Computed values

isolated neutral Mn–Sr diatomic system, lowest-lying state found, measured from the free-atom dissociation limit / scalar-relativistic MP2 (remark: not checked against measurements) / interaction energy (0.35 Å apart) 4351.8 eV / interaction energy (0.4 Å apart) 2990.2 eV / interaction energy (0.45 Å apart) 2139.4 eV / interaction energy (0.5 Å apart) 1571.9 eV / interaction energy (0.6 Å apart) 888.2 eV / interaction energy (0.7 Å apart) 523.9 eV
isolated neutral B–Na diatomic system, lowest-lying state found, measured from the free-atom dissociation limit / scalar-relativistic LDA (remark: not checked against measurements) / interaction energy (1.2 Å apart) 7.943 eV / interaction energy (1.3 Å apart) 5.638 eV / interaction energy (1.4 Å apart) 3.876 eV / interaction energy (1.5 Å apart) 2.517 eV / interaction energy (1.6 Å apart) 1.484 eV / interaction energy (1.8 Å apart) 0.180 eV
an isolated pair of neutral Ir and Pb atoms, lowest electronic state found, relative to the separate atoms / scalar-relativistic Hartree-Fock (remark: not checked against measurements; lacks spin-orbit coupling, which matters here) / interaction energy (2 Å apart) 4.406 eV / interaction energy (2.2 Å apart) 0.996 eV / interaction energy (2.4 Å apart) -0.282 eV
isolated neutral Y–Os diatomic system, lowest-lying state found, measured from the free-atom dissociation limit / scalar-relativistic LDA (remark: not checked against measurements) / interaction energy (0.8 Å apart) 610.9 eV / interaction energy (0.9 Å apart) 365.5 eV / interaction energy (1 Å apart) 219.4 eV
isolated neutral Mg–Y diatomic system, lowest-lying state found, measured from the free-atom dissociation limit / scalar-relativistic MP2 (remark: not checked against measurements) / interaction energy (3 Å apart) 0.044 eV
isolated neutral Ar–Te diatomic system, lowest-lying state found, measured from the free-atom dissociation limit / scalar-relativistic MP2 (remark: not checked against measurements) / interaction energy (1.5 Å apart) 25.00 eV / interaction energy (1.6 Å apart) 16.88 eV / interaction energy (1.8 Å apart) 7.829 eV / interaction energy (2 Å apart) 3.841 eV / interaction energy (2.2 Å apart) 2.143 eV / interaction energy (2.4 Å apart) 1.474 eV
isolated neutral H–Au diatomic system, lowest-lying state found, measured from the free-atom dissociation limit / scalar-relativistic MP2 (remark: not checked against measurements) / interaction energy (0.7 Å apart) 38.43 eV / interaction energy (0.8 Å apart) 20.47 eV / interaction energy (0.9 Å apart) 10.11 eV / interaction energy (1 Å apart) 4.032 eV / interaction energy (1.1 Å apart) 0.473 eV / interaction energy (1.2 Å apart) -1.545 eV
isolated neutral H–Na diatomic system, lowest-lying state found, measured from the free-atom dissociation limit / scalar-relativistic MP2 (remark: not checked against measurements) / interaction energy (0.6 Å apart) 21.11 eV / interaction energy (0.7 Å apart) 14.42 eV / interaction energy (0.8 Å apart) 9.998 eV / interaction energy (0.9 Å apart) 6.735 eV / interaction energy (1 Å apart) 4.255 eV / interaction energy (1.1 Å apart) 2.389 eV
isolated neutral Fe–La diatomic system, lowest-lying state found, measured from the free-atom dissociation limit / scalar-relativistic PBE0 (remark: not checked against measurements) / interaction energy (0.3 Å apart) 8938.8 eV / interaction energy (0.35 Å apart) 5998.8 eV / interaction energy (0.4 Å apart) 4198.2 eV / interaction energy (0.45 Å apart) 2968.9 eV / interaction energy (0.5 Å apart) 2111.7 eV / interaction energy (0.6 Å apart) 1138.9 eV
an isolated pair of neutral Na and Co atoms, lowest electronic state found, relative to the separate atoms / scalar-relativistic CCSD(T) (remark: not checked against measurements) / interaction energy (0.15 Å apart) 10116.7 eV / interaction energy (0.2 Å apart) 5752.3 eV / interaction energy (0.25 Å apart) 3625.2 eV / interaction energy (0.35 Å apart) 1649.1 eV / interaction energy (0.4 Å apart) 1132.5 eV / interaction energy (0.45 Å apart) 799.7 eV
isolated neutral Br–Pb diatomic system, lowest-lying state found, measured from the free-atom dissociation limit / scalar-relativistic LDA (remark: not checked against measurements) / interaction energy (0.8 Å apart) 649.3 eV / interaction energy (0.9 Å apart) 399.6 eV / interaction energy (1 Å apart) 250.0 eV
isolated neutral La–Bi diatomic system, lowest-lying state found, measured from the free-atom dissociation limit / scalar-relativistic MP2 (remark: not checked against measurements; lacks spin-orbit coupling, which matters here) / interaction energy (2 Å apart) 8.041 eV / interaction energy (2.2 Å apart) 2.070 eV / interaction energy (2.4 Å apart) -1.155 eV / interaction energy (2.6 Å apart) -2.521 eV
isolated neutral Ar–Lu diatomic system, lowest-lying state found, measured from the free-atom dissociation limit / scalar-relativistic CCSD(T) (remark: not checked against measurements) / interaction energy (2.8 Å apart) 0.360 eV
isolated neutral S–Zr diatomic system, lowest-lying state found, measured from the free-atom dissociation limit / scalar-relativistic Hartree-Fock (remark: not checked against measurements) / interaction energy (1.1 Å apart) 78.55 eV / interaction energy (1.2 Å apart) 51.51 eV / interaction energy (1.3 Å apart) 33.91 eV / interaction energy (1.4 Å apart) 21.85 eV / interaction energy (1.5 Å apart) 13.18 eV / interaction energy (1.6 Å apart) 7.138 eV
isolated neutral Si–P diatomic system, lowest-lying state found, measured from the free-atom dissociation limit / scalar-relativistic PBE0 (remark: not checked against measurements) / interaction energy (1.5 Å apart) 2.809 eV / interaction energy (1.6 Å apart) -0.207 eV / interaction energy (1.8 Å apart) -3.031 eV
isolated neutral F–Rb diatomic system, lowest-lying state found, measured from the free-atom dissociation limit / scalar-relativistic LDA (remark: not checked against measurements) / interaction energy (1.6 Å apart) -1.522 eV / interaction energy (1.8 Å apart) -4.455 eV